Simulation summary

Formula & Space group & Case & Functional & Remark & Electron effective mass m* [m_e] & experimental value \\
\hline
Lu2Pt2O7 & Fd-3m & -3.6% biaxial strain in the (111) plane & mBJ & - & 1.28 & - \\
orthorhombic scandium sesquisulfide (Sc2S3) & Fddd & +2.4% biaxial strain parallel to (001), zero out-of-plane strain & PBEsol & doubtful & 0.47 & - \\
triclinic C4H5BrN2O & P-1 & under 3 GPa pressure & HSE06+D3(BJ) & - & 2.29 & - \\
triclinic C10H15N3O8 & P1 & under 4 GPa pressure & HSE06+D3 & doubtful & 5.14 & - \\
C2N2Te3 & Pnma & - & rev-vdW-DF2 & - & 0.62 & - \\
1T-platinum(IV) sulfide & P-3m1 & - & LMBJ & - & 0.39 & - \\
orthorhombic Al5Sb3Se3 & Pmm2 & - & PBEsol & - & 0.20 & - \\
triclinic Cd2Cu2Ba2Te5 & P1 & under 0.5 GPa pressure & PBEsol & - & 0.35 & - \\
monoclinic SnCaCl4 & C2/m & - & r2SCAN+rVV10 & - & 0.86 & - \\
orthorhombic PbLi2GeS3Se & Cmc21 & 39% unlike-species pairs, Cm ordering & r²SCAN & doubtful & 0.40 & - \\
fcc argon & Fm-3m & under 1.5 GPa pressure & sX-LDA & - & 0.52 & Ar (solid, Fm-3m) at ambient pressure: electron mass = 0.45 m_e (from Wannier series of CH3I impurity, impurity exciton spectra) \\
monoclinic C2H6Se6 & P21/c & -1.5% uniaxial deformation along [010], cell otherwise fixed & r2SCAN+D3(BJ) & - & 1.39 & - \\